When yttrium-site zinc (Zn<sub>Y</sub>) in bixbyite yttrium sesquioxide (charge -2, spin 1/2, on the Y site with 6 O at a mean 2.28 Å, about C1 symmetry, nucleus: Y with 6 O at 2.29 to 2.32 Å, 3.12 Å from the atom with the most spin) is calculated with PBEsol on HSE06 geometries (remark: this charge is never the stable one; the isotropic part lacks core polarization), the isotropic HFCC of ⁸⁹Y is -30.0 MHz and the axial component b of the ⁸⁹Y hyperfine tensor (where A∥ = a + 2b) is -1.39 MHz.